DFT results

| Crystal | Symmetry | Theory | Volume [Å³ per atom] |
|---|---|---|---|
| rhombohedral BiNaSe2 | R-3m | DFT (r2SCAN) | 27 |